Task: estimate the harmonic transition-state theory on optB88-vdW//rev-vdW-DF2 result for the reaction Hf(NH2)CpCl* → Hf(NH2)(Cp)* + Cl* on Hf/N-terminated HfN(100) (remark: the same calculation in rev-vdW-DF2 missed its lab check on barriers).
Answer: log10 of the forward rate constant in s⁻¹ (200 °C) 7.9, log10 of the forward rate constant in s⁻¹ (300 °C) 8.7, log10 of the forward rate constant in s⁻¹ (400 °C) 9.2 and log10 of the backward rate constant in s⁻¹ (300 °C, per site at unit coverages) 9.0

Q: What does r²SCAN+rVV10 give for the etch step (*Si)2SiI2 + I(g) → (*Si)SiI3 + *Si• (I• breaking the Si-Si back bond; once the site has reacted with 1 HI) on Si(100)-(2×1):H with one H on each dimer atom (surface area of 1.18 nm² per cell) (remark: its electronic state is in doubt; without the halogen atom's spin-orbit coupling)?
A: The zero-point correction to the reaction energy (from the separated reactants to the product) is 0.01 eV.

Task: estimate the r²SCAN on HSE06 geometries result for a Zr substitutional on Si paired with a C substitutional on Si in α-quartz silicon(IV) oxide (P3221, no. 154) (charge +1, spin 1/2, about C1 symmetry, nucleus: Si with 4 O at 1.60 to 1.63 Å, 3.4 Å from the atom with the most spin) (remark: the isotropic part lacks core polarization).
Answer: isotropic ²⁹Si hyperfine coupling a 2.08 MHz and axial ²⁹Si hyperfine coupling b (A∥ = a + 2b) -0.54 MHz

Q: What does optB86b-vdW on r²SCAN geometries give for In migration by the vacancy mechanism in NbN (P-6m2) (on Nb's site, paired with a vacancy of Nb, rich limits set by the pure elements or spontaneous vacancies, ignoring other compounds) (remark: the same calculation in r2SCAN missed its lab check; diffusion in real samples may be far faster)?
A: The activation energy of diffusion with equilibrium vacancies (Nb-rich) is 6.33 eV and the activation energy of diffusion with equilibrium vacancies (N-rich) is 3.66 eV.

Q: What does LAK on r²SCAN geometries give for an O atom (bonded to 3 In and 1 Ga at 1.88 to 2.23 Å) in amorphous In-Ga-Zn oxide (In:Ga:Zn = 2:1:1) (defect-free, quenched sample 8) (remark: such values missed their lab check; a learned potential made the glass)?
A: The quadrupole coupling C_Q of ¹⁷O is 1.46 MHz.

Q: What does PW6B95-D3(BJ)//ωB97X-D3(BJ) give for the gas-phase oxidative addition MoI4 + CH4 → MoH(CH3)I4 (remark: the same calculation in ωB97M-V missed its lab check on transition metals' reaction enthalpies)?
A: The reaction enthalpy at 298 K is 195.6 kJ/mol.

Task: estimate the HSE06 result for a F substitutional on O in zircon (ZrSiO4) (charge 0, spin 1/2, about Cs symmetry, nucleus: O with 1 Si at 1.63 Å and 2 Zr at 2.20 to 2.26 Å, 2.26 Å from the atom with the most spin) (remark: this charge is never the stable one; the sign means little, as η is near 1).
Answer: quadrupole coupling eQVzz/h of ¹⁷O 2.93 MHz and field-gradient asymmetry η 0.96

Task: estimate the r2SCAN result for an O atom (neighbours In at 2.10 Å (which has 5 O), In at 2.10 Å (4 O), In at 2.26 Å (5 O), In at 2.34 Å (5 O); 2.89 Å from the defect) at an O vacancy holding one H (charge 0; as H on metal; the missing O was bonded to 4 In; nearest metals In at 2.4 Å, In at 2.5 Å, In at 2.5 Å, In at 2.5 Å and In at 2.6 Å) in a-In2O3 (remark: not checked against measurements; a learned potential made the glass; it may ionize in a larger cell; this form is never the stable one in HSE06).
Answer: isotropic ¹⁷O hyperfine coupling -52.2 MHz, principal ¹⁷O hyperfine value (smallest in size) -43.5 MHz, principal ¹⁷O hyperfine value (middle in size) -43.7 MHz and principal ¹⁷O hyperfine value (largest in size) -69.3 MHz

Q: What does r²SCAN+rVV10 give for the removal of one surface atom as GeCl2(g) on initially bare Ge(100), with buckled dimers (p(2×2)), after adsorbing 9.4 Cl per nm² (1.28 nm² cell) (remark: not checked against measurements; a rebuilt layer, which a real surface needn't reach; an upper bound)?
A: The removal energy (at the easiest site found, with any ligands taken from the surface) is 1.05 eV.

Q: What does rev-vdW-DF2 give for CH3CH2OH* → CH3CH2O* + H* on Ru(0001) precovered with 5.9 Cl/nm² (in-plane cell area 1.02 nm²) (remark: this method missed its lab check on clean surfaces' barriers)?
A: The activation barrier from the adsorbed reactant is 0.94 eV, the reverse activation barrier from the separately adsorbed products is 0.91 eV and the energy of the transition state less that on the clean surface, both relative to the gas is 0.08 eV.

Q: What does r2SCAN give for a P substitutional on C paired with a Ga substitutional on Si in 4H-carborundum (P63mc, no. 186) (ground-state configuration in each charge state) (remark: not checked against measurements)?
A: The lowest principal value of the elastic dipole (positive if it expands the crystal) (charge 0) is 20.3 eV, the middle principal value of the elastic dipole (positive if it expands the crystal) (charge 0) is 22.8 eV and the highest principal value of the elastic dipole (positive if it expands the crystal) (charge 0) is 22.9 eV.

Q: What does HSE06 give for Fe_Te in free-standing monolayer 2H-MoTe2 (remark: such sites, shapes and spins missed their lab check)?
A: The distance from the Fe atom to its nearest neighbour, Mo (charge -1) is 2.60 Å and the Bader charge of the Fe atom (charge -1) is 0.32 e.

Task: estimate the r2SCAN result for an O atom (bonded to 3 Ga and 1 Zn; 3.23 Å from the defect) at an O vacancy (charge 0; the missing O was bonded to 2 Ga and 1 Zn; nearest metals Ga at 1.5 Å, Ga at 1.5 Å, Zn at 2.3 Å, Ga at 2.9 Å and Ga at 3.3 Å) in amorphous Ga-Zn oxide (Ga:Zn = 2:1) (remark: not checked against measurements; a learned potential made the glass; with the core hole its sign may differ).
Answer: initial-state O 1s binding-energy shift (relative to its element's mean in the defect-free film) 0.50 eV and initial-state O 1s binding-energy shift (relative to the same atom without the defect) -0.03 eV

Q: What does HSE06 on r²SCAN+rVV10 geometries give for 2H-phase WSe2 (P63/mmc) with 6.25% substitution of Br for Se (dopant density 2.0×10²¹ cm⁻³) (bulk layered compound, periodic impurities in the neutral charge state, lattice vectors from r2SCAN+rVV10 before doping, SOC off) (remark: not checked against measurements)?
A: The energy of the conduction valley at 0.25 of the way from K to H relative to the band edge (undoped host) is 0.259 eV, the change on doping in the energy of the conduction valley at 0.25 of the way from K to H relative to the band edge is 0.324 eV, the depth of the valence valley at K below the valence band edge (undoped host) is 0.192 eV and the change on doping in the depth of the valence valley at K below the valence band edge is -0.049 eV.

Q: What does r2SCAN give for an O interstitial paired with a Si substitutional on Ga in monoclinic gallium sesquioxide (charge +1, at a 4-fold site of Ga and a 3-fold site of O, Cs symmetry, local vibrational mode: the 4th highest of 5, shared by the defect's Si and O) (remark: its lab check passed, but had no case like this)?
A: The isotope shift of the harmonic wavenumber (³⁰Si in place of ²⁸Si at the defect's Si) is -10.0 cm-1, the isotope shift of the harmonic wavenumber (¹⁸O in place of ¹⁶O at the defect's O) is -10.7 cm-1 and the isotope shift of the harmonic wavenumber (¹⁸O in place of ¹⁶O at an O 1.64 Å from the defect's Si) is -17.1 cm-1.

Q: What does LDA give for Zn/Hf co-substituted GaN in the layered hexagonal phase, kept flat, with cation-site fractions of 8.33% and 8.33%, respectively (in-plane cell vectors of the wurtzite phase's (0001) plane scaled by +2% biaxial strain, one special quasi-random Ga40Zn4Hf4N48 cell) (remark: not checked against measurements)?
A: The energy relative to the wurtzite film is 356.3 meV per formula unit.